Simulation summary

Compound, Space group, Theory, Calculated direct band gap [eV], Direction-averaged hole mass mh (harmonic mean) [m_e]
triclinic C10H11NTe, P-1, HSE06+D3(BJ), 3.802, 3.195